Task: estimate the OFR2 result for a neutral arsenic vacancy in monoclinic Al2PAs [C2/m, No. 12] (calculated in a cell of 32 atoms).
Answer: density of states within about 0.4 eV of the Fermi level 0.139 states/eV per atom

Q: What does HSEsol give for orthorhombic HfNiSb [Pmma, No. 51] (remark: doubtful: the average over energy may be far from the value at the Fermi level itself, and can even change the other way)?
A: The density of states within about 0.4 eV of the Fermi level is 0.442 states/eV per atom.

Q: What does hybrid DFT (HSE06) give for arsenic incorporated on the aluminum sublattice (next to 6 Al and 8 Ru) in tetragonal Ru2Al3 [I4/mmm, No. 139] (x_As = 16.7%) (remark: doubtful: the average over energy may be far from the value at the Fermi level itself, and can even change the other way)?
A: The density of states within about 0.4 eV of the Fermi level is 0.106 states/eV per atom.

Task: estimate the DFT (r2SCAN) result for a neutral nitrogen vacancy (6-fold site) in monoclinic LiSr2Fe2N3 [C2/c, No. 15] (calculated in a cell of 32 atoms).
Answer: density of states within about 0.4 eV of the Fermi level 0.166 states/eV per atom, spin polarisation near the Fermi level 11.90 %, net spin moment of the cell 0.969 μB and largest spin moment on one atom 2.677 μB

Q: What does r2SCAN+rVV10 give for orthorhombic Fe3InPb2 [Cmmm, No. 65]?
A: The density of states within about 0.4 eV of the Fermi level is 0.557 states/eV per atom, the spin polarisation near the Fermi level is -29.50 % and the largest spin moment on one atom is 2.800 μB.

Task: estimate the hybrid DFT (HSE06) result for a neutral scandium vacancy (next to 1 Al, 7 Mg and 6 Sc) in orthorhombic Mg5Sc6Al [Cmmm, No. 65] (calculated in a cell of 36 atoms).
Answer: density of states within about 0.4 eV of the Fermi level 0.727 states/eV per atom

Q: What does DFT (r2SCAN) give for Ni substituting for Pt (site 1 of 2) in Ba6Pt2PdAu [R3] (1 in 6)?
A: The density of states within about 0.4 eV of the Fermi level is 0.607 states/eV per atom.

Task: estimate the hybrid DFT (HSE06) result for indium incorporated on the niobium sublattice in trigonal NbS [P3m1, No. 156] (substituted fraction x = 1/18).
Answer: density of states within about 0.4 eV of the Fermi level 0.521 states/eV per atom

Task: estimate the BEEF-vdW result for selenium incorporated on the indium sublattice in Bi2Te3-type In2Te3 (substituted fraction x = 1/14).
Answer: density of states within about 0.4 eV of the Fermi level 0.314 states/eV per atom

Task: estimate the DFT (r2SCAN) result for a neutral fluorine vacancy in rhombohedral BaO2F [R3m, No. 160] (calculated in a cell of 32 atoms).
Answer: density of states within about 0.4 eV of the Fermi level 0.754 states/eV per atom

Task: estimate the DFT (PBEsol) result for a neutral cobalt vacancy in orthorhombic FeCo2PtNi4 [Pmmm, No. 47] (calculated in a cell of 32 atoms).
Answer: density of states within about 0.4 eV of the Fermi level 1.116 states/eV per atom, spin polarisation near the Fermi level -51.56 %, net spin moment of the cell 34.88 μB and largest spin moment on one atom 2.824 μB

Task: estimate the DFT (PBEsol) result for aluminum incorporated on the niobium sublattice in trigonal Nb2C [P-3m1, No. 164] (substituted fraction x = 1/18).
Answer: density of states within about 0.4 eV of the Fermi level 0.501 states/eV per atom

Task: estimate the DFT (r2SCAN) result for tin incorporated on the gold sublattice in fluorite-type AuAl2 (x_Sn = 5%).
Answer: density of states within about 0.4 eV of the Fermi level 0.272 states/eV per atom

Task: estimate the hybrid DFT (HSE06) result for a neutral Sb vacancy (site 1 of 2) in ScSb [P63/mmc] (32-atom cell).
Answer: density of states within about 0.4 eV of the Fermi level 0.249 states/eV per atom

Q: What does SCAN+rVV10 give for phosphorus incorporated on the selenium sublattice (site 3 of 3) in monoclinic Y6AuSe5 [C2/m, No. 12] (x_P = 20%)?
A: The density of states within about 0.4 eV of the Fermi level is 0.402 states/eV per atom.

Task: estimate the optB88-vdW result for triclinic NbSn2S5Se [P1, No. 1].
Answer: density of states within about 0.4 eV of the Fermi level 0.266 states/eV per atom

Task: estimate the mBEEF result for MgPd5Te [P4/mmm].
Answer: density of states within about 0.4 eV of the Fermi level 0.282 states/eV per atom

Task: estimate the hybrid DFT (HSE06) result for mercury incorporated on the aluminum sublattice in monoclinic Ti3ZnAl [C2/c, No. 15] (substituted fraction x = 1/6).
Answer: density of states within about 0.4 eV of the Fermi level 0.617 states/eV per atom

Q: What does DFT (PBEsol) give for neutral hydrogen at an interstitial site in triclinic Ba5Mg4In4 [P-1, No. 2] (calculated in a cell of 26 atoms)?
A: The density of states within about 0.4 eV of the Fermi level is 0.781 states/eV per atom.

Q: What does DFT (r2SCAN) give for Ta4NbC4 [I4/m]?
A: The density of states within about 0.4 eV of the Fermi level is 0.333 states/eV per atom.

Q: What does hybrid DFT (HSE06) give for Fe3C-type Pt3Si?
A: The density of states within about 0.4 eV of the Fermi level is 0.217 states/eV per atom.

Q: What does DFT (r2SCAN) give for arsenic incorporated on the nitrogen sublattice (site 1 of 2) in hexagonal Ta4CN3 [P-6m2, No. 187] (substituted fraction x = 1/12)?
A: The density of states within about 0.4 eV of the Fermi level is 0.352 states/eV per atom.

Q: What does DFT (r2SCAN) give for a neutral Al vacancy (14-fold site) in CaFe4Al8 [C2/m] (26-atom cell)?
A: The density of states within about 0.4 eV of the Fermi level is 0.489 states/eV per atom, the spin polarisation near the Fermi level is -35.76 %, the net spin moment of the cell is 14.91 μB and the largest spin moment on one atom is 2.086 μB.

Q: What does MVS give for niobium incorporated on the hafnium sublattice in monoclinic HfRu2FeC [P2/m, No. 10] (substituted fraction x = 1/6)?
A: The density of states within about 0.4 eV of the Fermi level is 0.485 states/eV per atom.

Task: estimate the HSE12s result for tetragonal Pt2AgS4 [I4_1/amd, No. 141].
Answer: density of states within about 0.4 eV of the Fermi level 0.480 states/eV per atom

Q: What does DFT (PBEsol) give for gallium incorporated on the aluminum sublattice (3-fold site) in hexagonal Ba2Sr3Al5Sn [P-6m2, No. 187] (substituted fraction x = 1/20) (remark: doubtful)?
A: The density of states within about 0.4 eV of the Fermi level is 0.416 states/eV per atom.

Task: estimate the r2SCAN+SOC result for Ta substituting for Zr in ZrZn3 [Pm-3m] (1 in 8).
Answer: density of states within about 0.4 eV of the Fermi level 0.575 states/eV per atom

Task: estimate the HSEsol result for neutral nitrogen at an interstitial site in tetragonal La2Au4Ga3Si [P-4m2, No. 115] (calculated in a cell of 30 atoms).
Answer: density of states within about 0.4 eV of the Fermi level 0.365 states/eV per atom

Q: What does hybrid DFT (HSE06) give for a neutral arsenic-on-copper antisite in tetragonal BaCuBiAs [P4/nmm, No. 129] (calculated in a cell of 32 atoms)?
A: The density of states within about 0.4 eV of the Fermi level is 0.428 states/eV per atom.

Task: estimate the r2SCAN+SOC result for cubic HfAg3S4 [P-43m, No. 215].
Answer: density of states within about 0.4 eV of the Fermi level 0.684 states/eV per atom

Task: estimate the TM result for Ag substituting for Mg in MgPtCu4 [F-43m] (1 in 4) (remark: doubtful: the cell isn't fully relaxed).
Answer: density of states within about 0.4 eV of the Fermi level 0.355 states/eV per atom

Task: estimate the hybrid DFT (HSE06) result for monoclinic Ba8Au2AgP [P2/m, No. 10].
Answer: density of states within about 0.4 eV of the Fermi level 0.671 states/eV per atom